Simulation summary

With LC-ωPBE-D3(BJ)/SMD//B3LYP-D4 with no outer waters, we obtain for the aqueous conversion of [SnF2(H2O)4]²⁺ (octahedral, singlet) to [SnF2(H2O)5]²⁺ (pentagonal bipyramidal, singlet) (water gained or lost referenced to the liquid) (remark: not checked against measurements) a standard Gibbs energy change at 25 °C of 19.2 kJ/mol. With PBE0-D3(BJ)/SMD//B3LYP-D4 with no outer waters, we obtain for the aqueous conversion of [Sr(C2H4O7P2)(H2O)5]²⁻ (distorted square antiprismatic, singlet, ligand bound by 1 alcohol OH and 2 phosphoryl O, protonated at coordinated alcohol O) to [Sr(C2H4O7P2)(H2O)3]²⁻ (octahedral, singlet, ligand bound by 3 phosphoryl O, protonated at alcohol O) (balanced by liquid water; ligand, in any protonation state: 1-hydroxyethane-1,1-diphosphonate) (remark: not checked against measurements) a standard Gibbs energy change at 25 °C of 4.4 kJ/mol. With LC-ωPBE-D3(BJ)/SMD//B3LYP-D4 with no outer waters, we obtain for the aqueous conversion of [Ru(C2H5O7P2)(OH)(H2O)3]⁻ (octahedral, doublet, ligand bound by 2 phosphoryl O, protonated at alcohol O and phosphoryl O) to [Ru(C2H4O7P2)(H2O)4]⁻ (octahedral, doublet, ligand bound by 2 phosphoryl O, protonated at alcohol O) (balanced by liquid water; ligand, in any protonation state: 1-hydroxyethane-1,1-diphosphonate) (remark: not checked against measurements) a standard Gibbs energy change at 25 °C of 10.0 kJ/mol. Calculations on the aqueous conversion of [Au(C2H3N3)(H2O)3]³⁺ (square planar, singlet, ligand bound by 1 ring N, protonated at ring N) to [Au(C2H4N3)(OH)(H2O)2]³⁺ (square planar, singlet, ligand bound by 1 ring N, protonated at ring N ×2) (balanced by liquid water; ligand, in any protonation state: 1,2,4-triazole) with PBE0-D3(BJ)/SMD//B3LYP-D4 with no outer waters (remark: not checked against measurements) yield a standard Gibbs energy change at 25 °C of -7.0 kJ/mol. With PBE0-D3(BJ)/SMD//B3LYP-D4 with no outer waters, we obtain for the aqueous conversion of [Co(C2H6O2)(H2O)4]²⁺ (octahedral, quartet, ligand bound by 2 alcohol OH, protonated at coordinated alcohol O ×2) to [Co(C2H6O2)(H2O)5]²⁺ (octahedral, quartet, ligand bound by 1 alcohol OH, protonated at alcohol O and coordinated alcohol O) (balanced by liquid water; ligand, in any protonation state: ethylene glycol) (remark: not checked against measurements) a standard Gibbs energy change at 25 °C of 6.2 kJ/mol. With LC-ωPBE-D3(BJ)/SMD//B3LYP-D4 with no outer waters, we obtain for the aqueous conversion of [TiO(C2H6O7P2)(H2O)3] (distorted octahedral, singlet, ligand bound by 2 phosphoryl O, protonated at alcohol O and phosphoryl O ×2) to [Ti(C2H6O7P2)(OH)2(H2O)2] (octahedral, singlet, ligand bound by 2 phosphoryl O, protonated at alcohol O and phosphoryl O ×2) (balanced by liquid water; ligand, in any protonation state: 1-hydroxyethane-1,1-diphosphonate) (remark: not checked against measurements) a standard Gibbs energy change at 25 °C of 20.0 kJ/mol. Calculations on the aqueous conversion of [Ce(HO2)3(H2O)3] (roughly tricapped trigonal prismatic, doublet, ligand bound by 3 O and 3 OH, protonated at coordinated O ×3) to [Ce(HO2)3(H2O)2] (dodecahedral, doublet, ligand bound by 3 O and 3 OH, protonated at coordinated O ×3) (balanced by liquid water; ligand, in any protonation state: peroxide) with PBE0-D3(BJ)/SMD//B3LYP-D4 with no outer waters (remark: not checked against measurements) yield a standard Gibbs energy change at 25 °C of -7.2 kJ/mol. Calculations on the aqueous conversion of [Pb(NH2OH)(H2O)5]²⁺ (distorted pentagonal pyramidal, singlet, ligand bound by 1 O on N, protonated at amine N) to [Pb(NH2OH)(H2O)5]²⁺ (pentagonal pyramidal, singlet, ligand bound by 1 amine N, protonated at O on N) (ligand, in any protonation state: hydroxylamine) with LC-ωPBE-D3(BJ)/SMD//B3LYP-D4 with no outer waters (remark: not checked against measurements) yield a standard Gibbs energy change at 25 °C of 6.6 kJ/mol.